Cd4ZnS4Se [R3m], +2.4% biaxial strain in the (0001) plane
functional: PBEsol
mean atomic volume: 24.9 Å^3/atom

orthorhombic CaMg2S3 [No. 71]
functional: HSE06+BSE
real part of the complex refractive index at 589 nm with excitonic effects: 2.433